Simulation summary

Task: estimate the DFT (LDA) result for Pt1 S2 Se2 Sn1 in Pm (at 2 GPa).
Answer: volume 19.6 Å³ per atom

Q: What does rev-vdW-DF2 give for Ge1 Mn3 O4 in Cm (+2% uniaxial strain along [010])?
A: The volume is 11.6 Å³ per atom.